r²SCAN with semicore states predicts that an O atom (bonded to 2 In and 2 Zn at 1.94 to 2.23 Å) in amorphous mixed oxide of indium, gallium and zinc in the atomic proportions 4:2:3 (defect-free quenched configuration #5) (remark: such values missed their lab check; a learned potential made the glass) has a nuclear quadrupole coupling constant C_Q of ¹⁷O of -1.53 MHz. HSE06 on r²SCAN geometries predicts that an O atom (bonded to 3 In and 1 Ga; 3.70 Å from the defect) at an O vacancy (charge 0; the missing O was bonded to 3 In and 1 Zn; nearest metals Zn at 1.8 Å, In at 1.9 Å, In at 2.1 Å, In at 2.2 Å and In at 3.6 Å) in amorphous In-Ga-Zn oxide (In:Ga:Zn = 2:1:1) (remark: such values missed their lab check; a learned potential made the glass; includes a lasting rearrangement of the glass) has a nuclear quadrupole coupling constant C_Q of ¹⁷O of -1.71 MHz. r2SCAN meta-GGA predicts that an O atom (neighbours Ga at 1.90 Å (which has 5 O), Ga at 1.94 Å (4 O), Zn at 2.18 Å (4 O), In at 2.25 Å (5 O); 1.91 Å from the defect) at an O vacancy (charge +2; the missing O was bonded to 3 Ga; nearest metals Ga at 1.9 Å, Ga at 1.9 Å, Ga at 2.4 Å, Zn at 2.7 Å and Zn at 3.1 Å) in amorphous mixed oxide of indium, gallium and zinc in the atomic proportions 1:3:2 (remark: such values missed their lab check; a learned potential made the glass) has a nuclear quadrupole coupling constant C_Q of ¹⁷O of 2.60 MHz and an EFG tensor asymmetry of 0.54. HSE06 on r²SCAN geometries gives an O atom (bonded to 2 In and 2 Zn; 2.59 Å from the defect) at an O vacancy holding two H (charge 0; as two H on metals; the missing O was bonded to 3 In and 1 Zn; nearest metals In at 2.1 Å, Zn at 2.3 Å, In at 2.5 Å, In at 2.6 Å and Zn at 3.4 Å) in amorphous mixed oxide of indium, gallium and zinc in the atomic proportions 1:1:2 (remark: such values missed their lab check; a learned potential made the glass; includes a lasting rearrangement of the glass) a nuclear quadrupole coupling constant C_Q of ¹⁷O of 1.56 MHz. LAK on r²SCAN geometries gives an O atom (bonded to 3 Ga; 3.96 Å from the defect) at interstitial H (charge -1; as H on metal; nearest metals Ga at 1.6 Å, Ga at 2.1 Å, Ga at 2.8 Å, Ga at 2.8 Å and Ga at 3.5 Å) in am-Ga₂O₃ (remark: such values missed their lab check; a learned potential made the glass; usually not the lowest form at this charge) a nuclear quadrupole coupling constant C_Q of ¹⁷O of 5.70 MHz. r2SCAN meta-GGA gives an O atom (bonded to 3 In and 1 Ga; 2.78 Å from the defect) at interstitial H (charge -1; as H on metal; nearest metals In at 1.8 Å, In at 1.9 Å, Ga at 2.7 Å, Ga at 3.2 Å and In at 3.4 Å) in amorphous mixed oxide of indium, gallium and zinc in the atomic proportions 2:2:1 (remark: such values missed their lab check; a learned potential made the glass; usually not the lowest form at this charge) a nuclear quadrupole coupling constant C_Q of ¹⁷O of 3.13 MHz and an EFG tensor asymmetry of 0.17. r2SCAN meta-GGA gives an O atom (neighbours Zn at 2.05 Å (which has 4 O), In at 2.13 Å (5 O), In at 2.13 Å (5 O), In at 2.14 Å (6 O); 2.67 Å from the defect) at an O vacancy (charge 0; the missing O was bonded to 3 In and 1 Zn; nearest metals Zn at 1.9 Å, In at 2.1 Å, In at 2.2 Å, In at 2.7 Å and Zn at 3.3 Å) in amorphous In-Zn oxide (In:Zn = 1:1) (remark: such values missed their lab check; a learned potential made the glass; the structure isn't a minimum in HSE06; it may ionize in a larger cell) a nuclear quadrupole coupling constant C_Q of ¹⁷O of -3.41 MHz and an EFG tensor asymmetry of 0.66. r2SCAN meta-GGA gives an O atom (bonded to 3 In and 1 Zn; 3.34 Å from the defect) at interstitial H (charge +1; as a hydroxyl; nearest metals Zn at 2.4 Å, In at 2.5 Å, In at 2.7 Å, In at 2.7 Å and Zn at 3.6 Å) in low-density amorphous InGaZnO₄ (5.24 g/cm³) (remark: such values missed their lab check; a learned potential made the glass) a nuclear quadrupole coupling constant C_Q of ¹⁷O of -3.51 MHz and an EFG tensor asymmetry of 0.85. r2SCAN meta-GGA predicts that an O atom (bonded to 2 In and 1 Zn; to 3 In and 1 Zn without the defect; 2.68 Å from the defect) at interstitial H (charge -1; as a hydroxyl; nearest metals Zn at 2.5 Å, In at 2.6 Å, In at 2.6 Å, In at 3.0 Å and In at 3.3 Å) in amorphous mixed oxide of indium, gallium and zinc in the atomic proportions 10:1:1 (remark: such values missed their lab check; a learned potential made the glass; it may ionize in a larger cell; metals trap two of the electrons, and in HSE06 such forms are almost never as stable as charge +1) has a nuclear quadrupole coupling constant C_Q of ¹⁷O of 3.02 MHz and an EFG tensor asymmetry of 0.57. HSE06 on r²SCAN geometries predicts that an O atom (bonded to 3 Ga; 3.83 Å from the defect) at an O vacancy (charge +2; the missing O was bonded to 2 Ga and 1 Zn; nearest metals Ga at 2.0 Å, Zn at 2.4 Å, Ga at 2.9 Å, Ga at 3.0 Å and Ga at 3.1 Å) in Ga-Zn-O in the amorphous phase (Ga:Zn at. ratio 5:1) (remark: such values missed their lab check; a learned potential made the glass; includes a lasting rearrangement of the glass) has a nuclear quadrupole coupling constant C_Q of ¹⁷O of 6.10 MHz. r2SCAN meta-GGA predicts that an O atom (bonded to 4 In at 2.05 to 2.20 Å) in amorphous In2O3 (defect-free, quenched sample 1) (remark: such values missed their lab check; a learned potential made the glass) has a nuclear quadrupole coupling constant C_Q of ¹⁷O of 3.06 MHz and an EFG tensor asymmetry of 0.84. HSE06 on r²SCAN geometries predicts that an O atom (bonded to 1 Ga and 2 Zn; 2.89 Å from the defect) at an O vacancy holding one H (charge -1; as H on metal; the missing O was bonded to 1 In and 2 Zn; nearest metals Zn at 1.8 Å, In at 2.1 Å, Zn at 2.8 Å, Zn at 2.8 Å and Zn at 3.0 Å) in amorphous mixed oxide of indium, gallium and zinc in the atomic proportions 1:3:6 (remark: such values missed their lab check; a learned potential made the glass; it may ionize in a larger cell; metals trap two of the electrons, and in HSE06 such forms are almost never as stable as charge +1) has a nuclear quadrupole coupling constant C_Q of ¹⁷O of 2.31 MHz.